Calculated properties

Within r2SCAN meta-GGA, Sr<sub>2</sub>Pt<sub>7</sub>AlAs<sub>3</sub> (No. 119) is found to have a net magnetic moment μ of 0.00 μB per atom.